Calculated properties

Task: estimate the an independent-particle absorption spectrum (r2SCAN, shifted to HSE06's gap) result for MoSi2-type OsAl2 (gap: HSE06, wavelength: 589, thickness: 500).
Answer: calculated height of the onset of absorption above the band gap 1.12 eV, spread of the onset of absorption between polarisations 0.04 eV, absorption coefficient at 589 nm 0.93 per μm, limiting solar efficiency of a film 500 nm thick 7.4 %, refractive index at 589 nm 4.26 and birefringence at 589 nm 0.178